Computed values

formula & system & method & remark & excess activation energy of vacancy-mediated hopping over W's own (hop barrier difference less vacancy binding) [eV] \\
\hline
Ti on W's site in amorphous W4N & mean over sites & PBEsol on r2SCAN geometries & not checked against measurements; a learned potential made the glass; other atoms move most in some hops; only 2 sites gave a value; sites were chosen for an easy hop of the host's atom & -0.76 \\